Simulation summary

We ran r2SCAN+rVV10 on In3GaSb4 [I-42m] and found that its mean onsite force constant of the indium atoms is 113 N/m, its mean onsite force constant of the gallium atoms is 118 N/m and its mean onsite force constant of the antimony atoms is 136 N/m.
We ran r2SCAN on Cu2ZnSnSe2S2 [Fmm2] and found that its mean onsite force constant of the copper atoms is 62 N/m, its mean onsite force constant of the zinc atoms is 94 N/m, its mean onsite force constant of the tin atoms is 186 N/m, its mean onsite force constant of the selenium atoms is 135 N/m and its mean onsite force constant of the sulfur atoms is 140 N/m.